DFT-PBEsol run on rhombohedral ordered LiTa0.5Nb0.5O3 (R-3, No. 148) finished: ΔHf = -2.7 eV atom⁻¹